DFT results

| Crystal | Symmetry | System | Method | Remark | Result |
|---|---|---|---|---|---|
| quartz (silicon(IV) oxide) | P3221, trigonal | Pt at an interstitial site (Pt_i), net charge 0 e | r²SCAN | - | Bader charge of O (one atom 3.7 Å from the defect's centre) -1.62 e |
| β-Si3N4 | P63/m | O on N's site, charge -2, spin 1/2, on the N site with 3 Si at a mean 1.74 Å, about C1 symmetry, nucleus: N with 3 Si at 1.71 to 1.82 Å, 4.45 Å from the atom with the most spin | r²SCAN on HSE06 geometries | this charge is never the stable one | quadrupole coupling eQVzz/h of ¹⁴N -2.01 MHz; net spin on the atom (in its Voronoi cell) 0.048 electrons |
| H interstitial in amorphous In-Ga-Zn-O (In:Ga:Zn = 2:2:1) | - | 168-atom model no. 6 | HSE06 | a learned potential made the glass; the activation energy is too high, to judge by measurements; corrected for the glass's own relaxation | long-range migration barrier from the deepest site (charge +1) 1.26 eV |
| isolated neutral F–Hf atom pair | - | lowest electronic state found, unrestricted calculation | scalar-relativistic Hartree-Fock | unlike r2SCAN's | net number of unpaired spins (0.7 Å apart) 3; net number of unpaired spins (0.8 Å apart) 3 |
| NH2⁻ formation from TaF2(NH2) by gas-phase DEA with loss of neutral TaF2 | - | - | CCSD(T)//ωB97X-D3(BJ) | not checked against measurements; a ground state's spin is unsure | thermochemical threshold energy at 0 K 3.80 eV |
| the gas-phase reaction Si2H6 + NH3 → SiH3(NH2) + SiH4 | - | - | ωB97M-V//PBE0-D3(BJ) | not checked against measurements; the barrier from the reactants' complex may be much higher | activation enthalpy at 298 K (one step, from separated reactants) 156.2 kJ/mol; Gibbs energy of activation at 298 K and 1 bar (one step, from separated reactants) 194 kJ/mol; Gibbs energy of activation at 500 K and 1 bar (one step, from separated reactants) 220 kJ/mol; Gibbs energy of activation at 700 K and 1 bar (one step, from separated reactants) 247 kJ/mol |
| cleavage of the ZrCl3–H bond in gas-phase ZrHCl3 | - | - | ωB97M-V//ωB97X-D3(BJ) | not checked against measurements | bond dissociation energy at 0 K 2.91 eV |
| gas-phase reaction GaCl2(NEtMe) → GaCl2(NHMe) + C2H4 | - | - | PBE0-D3(BJ) | not checked against measurements | reaction enthalpy at 298 K 93.2 kJ/mol; reaction entropy at 298 K and 1 bar 163 J/(mol K) |
| clean Cu(111) | - | MoO2Cl2 adsorbed on a full inhibitor layer of ethanol (bound by EtOH → C2H5O* + ½ H2; 4.7 per nm²), 10 Pa gas pressure, 1.48 nm² cell | transition-state theory on optB88-vdW//r²SCAN+rVV10 | not checked against measurements; the inhibitors move aside, over an unknown barrier; with estimated vibrations | log10 of the equilibrium fractional coverage by the intact molecule, ignoring reactions (400 °C) -2.0 |
| diamond cubic elemental silicon | Fd-3m, cubic | C–vacancy pair (V_Si–C_Si), charge -2, atom: Si with 1 C at 1.86 Å and 3 Si at 2.37 to 2.41 Å, 1.9 Å from the defect | HSE06 ΔSCF on r²SCAN geometries | such values missed their lab check; the ground state's spin is unsure; one k-point can split like atoms by about 0.3 eV; the frozen core may make Si's shifts 10 to 20% too large | core-level Si 2p binding-energy shift (relative to the perfect crystal) -0.29 eV |
| cation-terminated In0.5Ga0.5As(001) capped with Al2O3 | - | Ga atom (bonded to 3 As at 2.37 to 2.42 Å; 3.3 Å from the defect's centre; 3.9 Å into the In0.5Ga0.5As from the interface) at an As vacancy (charge +3; 1.9 Å into the In0.5Ga0.5As from the interface) in a stack | HSE06 | one small model of the interface; the alloy is an ordered stand-in; includes a wider rearrangement of the stack; a bond of the stack has broken | intrinsic-atomic-orbital (IAO) charge of Ga (ground state) 0.24 e |
| formation of Ta(O)Cl(OH)2 and Ta(O)(OH)3 from HCl and Ta(O)(OH)2(OTa(O)(OH)2) in an aqueous medium | - | in pure water, 1 M undissociated molecules, continuum solvation only | ωB97M-V/SMD//B3LYP-D4 | checked against only a few measurements | Gibbs energy of reaction at 25 °C -10.1 kJ/mol; electronic energy of reaction -4.9 kJ/mol |
| gaseous BCl2(StBu) | - | name: (tert-butanethiolato)dichloroborane | r²SCAN-D4//ωB97X-D3(BJ) | not checked against measurements | vertical ionization energy 9.36 eV; adiabatic ionization energy 8.90 eV; adiabatic electron affinity 0.45 eV; anion vertical detachment energy 1.51 eV |
| amorphous InGaZnO4 surface with an OH density of 6.9 nm⁻² | - | reaction O-H* + O-Zr(NEtMe)3* → (O)2Zr(NEtMe)2* + HNEtMe (later ligand exchange; following O-H* + Zr(NEtMe)4 → O-Zr(NEtMe)3* + HNEtMe; the grafted Zr is bonded to one O and one OH of the surface), 1.16 nm² surface cell | r²SCAN+rVV10 | not checked against measurements; may be largely strain; one patch of a glass that a learned potential made; other bonds change too | reaction energy (to the separated products) -0.05 eV; reaction energy (to the adsorbed products, before desorption) -1.03 eV; desorption energy of the gaseous product 0.98 eV |
| MgO (magnesium monoxide) | Fm-3m, cubic | complex of H at an interstitial site and a Mg monovacancy (H_i–V_Mg), charge 0, spin 1/2, about C4v symmetry, nucleus: O with 5 Mg at 2.02 to 2.06 Å, 3.05 Å from the atom with the most spin, mean of 4 alike | HSE06 | HSE06, which gave the structure, may spread the hole too far | net p spin on the atom (in its PAW sphere) 0.024 electrons |
| electron ionization of gaseous Rh(CO)3 with neutral loss of Rh(CO)2 to leave CO⁺ and 2 free electrons | - | - | PBE0-D3(BJ)//ωB97X-D3(BJ) | not checked against measurements | thermochemical threshold energy at 0 K 15.43 eV |
| SnO2(110) (rutile, fluorinated, F coverage 9.3 nm⁻²) | - | reaction Sn* + F* + Si(CH3)3(OCH3)(g) → Sn(OCH3)* + SiF(CH3)3(g) at a top Sn atom (originally bonded to 5 O and 1 F), 1.29 nm² surface cell | rev-vdW-DF2//r²SCAN+rVV10 | not checked against measurements; a state may be metastable; its electronic state is in doubt; sensitive to the slab's thickness | reaction energy of the ligand's uptake -0.35 eV |
| freestanding (101)-oriented HfO2 thin film 8 cation layers thick, cut from the ferroelectric orthorhombic Pca2_1 phase | - | bulk P along [001], HCl surface density of 1 per 36 Å² on each of the two faces | r²SCAN+rVV10 | not checked against measurements; it may have no barrier to the lower form; sensitive to the arrangement of H; only metastable; the k-mesh can miss a band edge | electron affinity (from the bulk band edge, polarization's positive face) 2.12 eV; electron affinity (from the bulk band edge, polarization's negative face) 4.43 eV |
| CH2CNC adsorbed on Ru(0001) with an N precoverage of 3.9 nm⁻² | - | surface cell area 1.02 nm² | optB88-vdW//rev-vdW-DF2 | the same calculation in rev-vdW-DF2 missed its lab check on clean surfaces; the layer rearranges into a higher form than its reference, and a lower one may exist; the search may have missed a lower arrangement of the layer | formation energy (against CH4(g), NH3(g) and H2(g)) 4.46 eV; change in adsorption energy from the clean surface (positive if weaker) 0.63 eV |
| C (carbon) | Fd-3m, cubic | Cr at an interstitial site (Cr_i) | HSE06 | a lower state may be missing; this method missed its lab check | highest stable charge 2 e; lowest stable charge -1 e |
| amorphous gallium zinc oxide with an atomic Ga:Zn ratio of 5:1 | - | O atom (neighbours Ga at 1.82 Å (which has 4 O), Ga at 1.97 Å (6 O), Ga at 2.01 Å (4 O); 2.64 Å from the defect) at an O vacancy (charge +1; the missing O was bonded to 3 Ga; nearest metals Ga at 1.9 Å, Ga at 2.1 Å, Ga at 2.2 Å, Zn at 2.9 Å and Ga at 3.0 Å) | LAK on r²SCAN geometries | a learned potential made the glass; it may ionize in a larger cell; this form is never the stable one in HSE06 | net s spin on the atom (in its PAW sphere) 0.010 electrons; net p spin on the atom (in its PAW sphere) 0.047 electrons |
| W (wolfram) | Im-3m, cubic | N at an interstitial site (N_i) | r²SCAN | - | relaxation volume (216-site supercell) 7.8 Å³; distance from the defect atom to the nearest W atom 1.92 Å; Bader charge of the N defect atom -1.66 e |
| the gas-phase dissociation MoCl5(NMe3) → MoCl5 + NMe3 | - | - | B2GP-PLYP-D3(BJ)//ωB97X-D3(BJ) | not checked against measurements | bond dissociation energy at 0 K 1.02 eV |
| isolated neutral Mg–S atom pair | - | minimum-energy electronic state among those found | scalar-relativistic r²SCAN | - | highest occupied orbital energy (1.5 Å apart) -6.04 eV; highest occupied orbital energy (1.6 Å apart) -5.98 eV; highest occupied orbital energy (1.8 Å apart) -5.47 eV; highest occupied orbital energy (2 Å apart) -5.16 eV |